DFT results

With r2SCAN+rVV10, we obtain for an F atom (bonded to Ta of the surface; one of 3 alike) of reacted ClF3 (split into Cl (on Ta) and 3 × F (on Ta)) on bare cubic TaN(100), distorted (coverage 0.65 per nm²) (remark: the thin slab distorts; the surface is metastable, as it has a lower form; other products may be lower) an interatomic distance of the F-Ta bond (adsorbate to substrate) of 1.90 Å and a vertical position with respect to the top non-H surface atom prior to adsorption of 1.4 Å.